DFT results

Calculations on K2Li2PdO4 [#12] with r2SCAN yield an energy above hull (E_hull) of 0.0 meV/atom, a cohesive energy of 3.69 eV/atom and a crystal density of 4.06 g/cm³.
Calculations on ScAgSi [#62] with r2SCAN yield a nearest-neighbour bond length d(Ag–Si) of 2.55 angstrom and a nearest-neighbour bond length d(Sc–Si) of 2.78 angstrom.
Calculations on ScHfTi2As2 [#107] with r2SCAN yield a Sc 3d projected DOS at the Fermi level (states/eV per Sc atom) of 0.35, a Hf 5d projected DOS at the Fermi level (states/eV per Hf atom) of 0.57, a Ti 3d projected DOS at the Fermi level (states/eV per Ti atom) of 0.67, an As 4s projected DOS at the Fermi level (states/eV per As atom) of 0.004 and an As 4p projected DOS at the Fermi level (states/eV per As atom) of 0.042.
Calculations on La4GaSbO [#63] with r2SCAN+rVV10 yield a formation energy from the elements of -1.50 eV/atom.
With r2SCAN, we obtain for Ca2Au3Zn4Ge [#115] an atomic volume of 19.7 Å³/atom.
Calculations on Ge3P4 [#215] with r2SCAN shifted to the HSE06 gap yield a static index of refraction (electronic only) of 3.65, a high-frequency dielectric constant ε∞ of 13.3, a refractive index at 589 nm of 4.28, a threshold energy for direct absorption of 1 per micrometer of 1.18 eV, a calculated optical absorption onset relative to Eg of 0.41 eV and a threshold energy for direct absorption of 10 per micrometer of 1.99 eV.
Calculations on ZrFe6Sn6 [P6/mmm] with r2SCAN+SOC yield a MAE per unit volume of -2.18 MJ/m³ and a MCA energy of -0.50 meV per magnetic atom.
With r2SCAN shifted to the HSE06 gap, we obtain for Dy3GaS6 [#36] a static index of refraction (electronic only) of 2.43, a high-frequency dielectric constant ε∞ of 5.89, a refractive index at 589 nm of 2.55, a static electronic birefringence of 0.050, a Δn at 589 nm of 0.057 and an Abbe number Vd of 15.
With r2SCAN, we obtain for Ba3Pd2Zn4 [C2/m] a stiffness matrix element C44 of 10.0 GPa, a stiffness matrix element C55 of 12.6 GPa, a stiffness matrix element C66 of 11.3 GPa, a stiffness matrix element C15 of -2.8 GPa, a stiffness matrix element C25 of -7.8 GPa and a stiffness matrix element C35 of -2.4 GPa.
With r2SCAN, we obtain for La2Rh4Ga3 [#64] a La-site Vzz of 7.04 ×10²¹ V/m², an EFG asymmetry (La) of 0.06, an absolute value of eQV_zz/h at the lanthanum nucleus of 35.1 MHz and a highest nuclear quadrupole resonance frequency of lanthanum of 7.51 MHz.
Calculations on Y6ZnGe2S14 [#143] with r2SCAN yield an electron occupation of the 4d subshell per yttrium atom of 1.7, an electron occupation of the 3d subshell per zinc atom of 10, a barycentre of the filled part of the Zn 3d band referenced to the valence band edge Ev of -6.09 eV, an electron occupation of the 4s subshell per germanium atom of 1.2, a barycentre of the filled part of the Ge 4s band referenced to the valence band edge Ev of -10.02 eV and an electron occupation of the 4p subshell per germanium atom of 2.2.
Calculations on RbCaCeCl6 [#163] with r2SCAN+U yield a site-resolved magnetic moment (Ce) of 0.99 Bohr magnetons.
Calculations on SrCaZnP2 [Cmc21] with HSE06 yield a calculated band gap of 1.55 eV.
With r2SCAN, we obtain for TiMnCoRh [#216] a nearest-neighbour bond length d(Mn–Co) of 2.60 angstrom and a nearest-neighbour bond length d(Ti–Rh) of 2.60 angstrom.
With r2SCAN+rVV10, we obtain for CaAuBi2 [#129] a maximum ρλ over the transport axes of 22.2 ×10⁻¹⁶ Ω m².
Calculations on Zr10Ge6C [#162] with r2SCAN yield an electron occupation of the 2p subshell per carbon atom of 3.3 and a centre of gravity of the occupied C 2p states with respect to the Fermi energy of -2.95 eV.
With r2SCAN, we obtain for CrPd2Si3 [#26] a shear modulus μ of 86.2 GPa, a Young's modulus of elasticity of 223 GPa, a Poisson's ratio of 0.29, a crystal density of 7.06 g/cm³, a bulk modulus under hydrostatic loading of 177 GPa and a universal anisotropy index (5G_V/GR + KV/KR − 6) of 0.81.
Calculations on Ca6Co3ScO12 [#5] with r2SCAN+U yield a stiffness matrix element C46 of -0.2 GPa.
With r2SCAN+rVV10, we obtain for K3BiS3 [P213] a bulk modulus of 19 GPa.
With r2SCAN+U, we obtain for InVF6 [#163] an In-site Vzz of -2.40 ×10²¹ V/m², an EFG asymmetry (In) of 0.00, an absolute value of eQV_zz/h at the indium nucleus of 44.7 MHz, a highest nuclear quadrupole resonance frequency of indium of 7.45 MHz, a V-site Vzz of 8.12 ×10²¹ V/m² and an EFG asymmetry (V) of 0.00.
With r2SCAN+rVV10, we obtain for Ag3OsBr2Cl6 [C2/m] an energy above hull (E_hull) of 6 meV/atom, a cohesive energy of 3.02 eV/atom, a crystal density of 5.11 g/cm³ and a ΔHf (incl. SOC) of -0.608 eV/atom.
Calculations on Al8SbAs7 [F-43m] with GW (G0W0 from r2SCAN) yield a calculated band gap of 2.00 eV.
With r2SCAN, we obtain for KYO2 [#166] an energy separation ΔE to the next valence band of 0.00 eV.
With r2SCAN, we obtain for NiPtCu6 [#123] a formation energy from the elements of -0.06 eV/atom.